Simulation summary

Task: estimate the r2SCAN+D3(BJ) result for the (110) face of Y3AgZn2 in P4/mmm, No. 123 (7.5 Å thick layer).
Answer: density of states within about 0.2 eV of the Fermi level 0.940 states/eV per atom

Q: What does DFT (r2SCAN) give for the (110) face of C49 TiSi2 (17.0 Å thick layer)?
A: The density of states within about 0.2 eV of the Fermi level is 0.316 states/eV per atom.

Task: estimate the hybrid DFT (HSE06) result for the (10-10) face of BaPdAg2Ga4 in R-3m, No. 166 (6.3 Å thick layer).
Answer: density of states within about 0.2 eV of the Fermi level 0.321 states/eV per atom

Task: estimate the WC result for the (010) surface of TiMo3 in Cmmm (4.5 Å film) (remark: doubtful).
Answer: density of states within about 0.2 eV of the Fermi level 1.317 states/eV per atom

Task: estimate the DFT (r2SCAN) result for the (110) surface of ScAg2Zn in P4mm (11.7 Å film).
Answer: density of states within about 0.2 eV of the Fermi level 0.553 states/eV per atom

Q: What does hybrid DFT (HSE06) give for the (001) surface of Pd8AuZn2 in C2/m (17.8 Å film)?
A: The density of states within about 0.2 eV of the Fermi level is 0.426 states/eV per atom.

Q: What does DFT (PBEsol) give for the (010) face of Ba2IrO3 in Immm, No. 71 (4.0 Å thick layer)?
A: The density of states within about 0.2 eV of the Fermi level is 0.501 states/eV per atom.

Task: estimate the vdW-DF3-opt1 result for the (11-20) face of SrMg2Pt in R3m, No. 160 (11.5 Å thick layer) (remark: doubtful).
Answer: density of states within about 0.2 eV of the Fermi level 0.468 states/eV per atom

Task: estimate the vdW-DF-C09 result for a (110) surface slab of ScNi (slab thickness of about 9 Å).
Answer: density of states within about 0.2 eV of the Fermi level 0.638 states/eV per atom

Q: What does DFT (r2SCAN) give for YRu2CP in Cmcm, No. 63?
A: The density of states within about 0.2 eV of the Fermi level is 0.314 states/eV per atom.

Q: What does vdW-DF-C09 give for PtCu3Zn in C2/m, No. 12?
A: The density of states within about 0.2 eV of the Fermi level is 0.318 states/eV per atom.

Task: estimate the DFT (PBEsol) result for RuZn2Si in P6_3/mmc, No. 194 (remark: doubtful).
Answer: density of states within about 0.2 eV of the Fermi level 0.404 states/eV per atom

Task: estimate the optPBE-vdW result for the (10-10) face of Ti2TaZn6 in P6/mmm, No. 191 (12.6 Å thick layer).
Answer: density of states within about 0.2 eV of the Fermi level 0.984 states/eV per atom

Task: estimate the optB88-vdW result for the (11-20) face of LaIrAs2 in R-3m, No. 166 (4.1 Å thick layer).
Answer: density of states within about 0.2 eV of the Fermi level 0.774 states/eV per atom

Task: estimate the HSE12s result for the (010) surface of TiAlNb2C4 in C2/m (6.2 Å film).
Answer: density of states within about 0.2 eV of the Fermi level 0.270 states/eV per atom

Task: estimate the TM result for HfTi2AlN in Cmcm, No. 63.
Answer: density of states within about 0.2 eV of the Fermi level 0.504 states/eV per atom

Task: estimate the DFT (r2SCAN) result for the (11-20) surface of ScVB4 in P6/mmm (6.0 Å film).
Answer: density of states within about 0.2 eV of the Fermi level 0.419 states/eV per atom

Q: What does hybrid DFT (HSE06) give for the (100) face of Ca2Al3 in Fdd2, No. 43 (7.6 Å thick layer)?
A: The density of states within about 0.2 eV of the Fermi level is 0.512 states/eV per atom.

Task: estimate the hybrid DFT (HSE06) result for La3PdSn3Ge2 in P-62m, No. 189.
Answer: density of states within about 0.2 eV of the Fermi level 0.437 states/eV per atom

Task: estimate the DFT (r2SCAN) result for the (101) face of Nb3Pd2 in I4/mmm, No. 139 (11.0 Å thick layer).
Answer: density of states within about 0.2 eV of the Fermi level 0.921 states/eV per atom

Task: estimate the vdW-DF2 result for a (100) surface slab of MgPt2In (~8 Å thick ({110} of the parent tetragonal lattice), outermost In replaced by Cd).
Answer: density of states within about 0.2 eV of the Fermi level 0.394 states/eV per atom

Q: What does hybrid DFT (HSE06) give for the (110) face of Zr2Ni2In in Cmmm, No. 65 (15.0 Å thick layer)?
A: The density of states within about 0.2 eV of the Fermi level is 0.576 states/eV per atom.

Q: What does hybrid DFT (HSE06) give for the (001) face of TaV2Ge6 in C222, No. 21 (13.2 Å thick layer)?
A: The density of states within about 0.2 eV of the Fermi level is 0.270 states/eV per atom, the spin polarisation near the Fermi level is -24.61 % and the largest spin moment on one atom is 2.250 μB.

Q: What does hybrid DFT (HSE06) give for the (10-10) face of YPtSn in P-62m, No. 189 (12.9 Å thick layer)?
A: The density of states within about 0.2 eV of the Fermi level is 0.413 states/eV per atom.